In3Al5P8 (R3m), Si substituting for P (site 1 of 8), 1 in 24 by mBEEF (remark: doubtful: it includes the strain energy of another functional's geometry) -> substitution energy 2.3 eV
PbBi2Te3Se (Pm) by r2SCAN+rVV10 -> mean electron effective mass 0.15 m_e
TaV2Si6 (C222), substitutional W on the Ta site (W_{Ta}), 1 in every 4 substituted by BEEF-vdW (remark: doubtful: it includes the strain energy of another functional's geometry) -> substitution energy 0.3 eV
Ta3Nb8 (C2/m), (001) facet, d_slab = 18.6 Å by HSE (remark: doubtful: it includes the strain energy of another functional's geometry) -> surface energy 2.7 J/m2
Ba3Se2Po (P-3m1), neutral antisite Se on the Po sublattice (Se_{Po}), pure-element reservoirs, 24-atom supercell by GGA-PBEsol -> formation energy -1.0 eV
Rh2ZnSn4 (R-3m), substitutional Ga on the Zn site (Ga_{Zn}), 1 in every 4 substituted by AM05 -> density of states within about 0.4 eV of the Fermi level 0.440 states/eV per atom
SrInN (P4/nmm) by GGA-PBEsol -> density of states within about 0.2 eV of the Fermi level 0.172 states/eV per atom
Nb3Te (Pm-3n), Y substituting for Nb, 1 in 24 by rev-vdW-DF2 -> density of states within about 0.4 eV of the Fermi level 0.544 states/eV per atom
In3Al3P2As4 (C222), neutral Al vacancy (V_{Al}) (next to 4 As), pure-element reservoirs, 24-atom supercell by r²SCAN -> formation energy 4.4 eV
NbVInC (P-3m1), substitutional Zr on the Nb site (Zr_{Nb}), 1 in every 8 substituted by HSE -> density of states within about 0.4 eV of the Fermi level 0.396 states/eV per atom
YTlSSe (P63mc), (11-20) facet, d_slab = 8.0 Å by r²SCAN -> surface energy 0.6 J/m2
ScAuCuGa (F-43m), (110) facet, d_slab = 8.9 Å by r²SCAN -> mean distance to the nearest neighbour 2.612 Å, distance between the film's outermost nuclei 7.788 Å, shortest distance between two atoms 2.506 Å
TaMnCo2 (Fm-3m) by HSE -> volume 14 Å³/atom
CaYCuTe3 (P21/m) by BLYP -> mean electron effective mass 0.39 m_e
TiSn3S6Se2 (P3m1), neutral Sn vacancy (V_{Sn}) (site 3 of 3), pure-element reservoirs, 36-atom supercell by PET-OMat-S+D3(BJ) (machine-learned potential) -> formation energy 4.2 eV
CaAu10Cu2 (P-1), neutral N interstitial defect (N_{i}), 26-atom host supercell by r²SCAN -> largest shift of a host atom 0.527 Å
Hf2TiN2 (C2/m) by r2SCAN+D3(BJ)-ATM -> density of states within about 0.4 eV of the Fermi level 0.402 states/eV per atom
BaMnGa2Ge (P2/m), substitutional Pb on the Ge site (Pb_{Ge}), 1 in every 6 substituted by r2SCAN+rVV10 (remark: doubtful: the run may have ended in a false, metastable or unconverged electronic or spin state) -> density of states within about 0.4 eV of the Fermi level 0.463 states/eV per atom, spin polarisation near the Fermi level 25.57 %, net spin moment of the cell 11.11 μB, largest spin moment on one atom 2.684 μB
MgAgSn (I4/mmm), (110) facet, d_slab = 4.5 Å by r²SCAN (remark: doubtful) -> work function 4.0 eV
Rb2CaZn2Se4 (C2/m), (010) surface, 8.2 Å film by HISS -> ionization energy 4.9 eV
AuSn4 (I41/a), (110) facet, d_slab = 4.4 Å by r²SCAN -> work function 4.3 eV
K2AgCuF6 (I4/mmm) by r²SCAN -> lattice constant a 5.883 Å, lattice constant c 8.320 Å
Y8AuGe5 (I-4), neutral Y vacancy (V_{Y}) (next to 3 Ge), 28-atom host supercell by BEEF-vdW -> density of states within about 0.4 eV of the Fermi level 0.592 states/eV per atom
LaH2Cl (R-3m), isolated sheet, number of layers: 1 by HSE06+D3 -> height between the outermost atoms 7.067 Å, lattice constant a 3.985 Å
CuI2O6 (P21), Cr substituting for Cu, 1 in 4 by r2SCAN+rVV10 -> net spin moment of the cell 5 μB, largest spin moment on one atom 2.543 μB
Fe8Ni2In3Ga (Pm) by PET-OMat-S (machine-learned potential) -> transverse speed of sound in a polycrystal 2.436 km/s, elastic Debye temperature 340.3 K
Pd3Au4Cu (C2/m), neutral Au vacancy (V_{Au}) (next to 4 Au, 3 Cu and 5 Pd), 32-atom host supercell by HISS (remark: doubtful: the average over energy may be far from the value at the Fermi level itself, and can even change the other way) -> density of states within about 0.4 eV of the Fermi level 0.231 states/eV per atom
SrNi6P2 (P4/mmm), neutral antisite Ni on the P sublattice (Ni_{P}), 36-atom host supercell by r2SCAN+rVV10 (remark: doubtful) -> net spin moment of the cell 8.003 μB
MoNi2Zn (P4/mmm), (110) facet, d_slab = 5.6 Å by GGA-PBEsol (remark: doubtful) -> density of states within about 0.2 eV of the Fermi level 0.879 states/eV per atom
Zr3Nb2MoN6 (P-6m2), neutral Mo vacancy (V_{Mo}), 48-atom host supercell by HISS -> density of states within about 0.4 eV of the Fermi level 0.323 states/eV per atom
SnS2 (Fm-3m) by SevenNet-0 (machine-learned potential) -> volume 22 Å³/atom
KBa3Ru2O9 (P-3m1), substitutional P on the O site (P_{O}) (5-fold site), 1 in every 18 substituted by GGA-PBEsol (remark: not the ground state; doubtful: the cell isn't fully relaxed) -> substitution energy 3.7 eV